the learned potential PET-MAD, at its own relaxed structure and not DFT's run on triclinic SiS3 (space group P-1) finished: equilibrium volume predicted by a machine-learned interatomic potential = 26.98 Å³ per atom, E_f (MLIP energies, MLIP-relaxed geometries) = -0.556 eV per atom, machine-learned force field energy above the hull of competing phases at MLFF-optimised geometries = 13 meV per atom